Formula  Case  Method  Remark  Result
W(110) (clean surface)  surface W atom (bonded to H and 10 W, and to Si of the adsorbate; 0.1 Å above the adsorbate-free surface's top heavy atom; one of 4 alike) beside reacted Si2H6 (split into 2 × SiH3 (on W)), coverage = 0.88/nm2  r2SCAN on r2SCAN+rVV10 geometries  other products may be lower  Bader charge of W (ground state) 0.15 e; Bader charge of W (with the core hole, counting its charge) -0.49 e
2H-tungsten diselenide  V$_{Se}$-O$_{Se}$ associate, 2H polytype, at the measured lattice, charge 0, atom: W with 1 O at 2.05 Å and 4 Se at 2.53 to 2.54 Å, 2.1 Å from the defect  DFT (r2SCAN)  -  Bader charge of W (ground state) 1.10 e; change in the Bader charge of W (from the perfect crystal) 0.00 e